Computed values

Formula	Space group	System	Functional	Lattice thermal conductivity (a) [W/(m K)]	Lattice thermal conductivity (b) [W/(m K)]	Lattice thermal conductivity (c) [W/(m K)]
Mg2Ca7N6	C2/m, #12	at 300 K	r²SCAN	2.5	2.0	2.4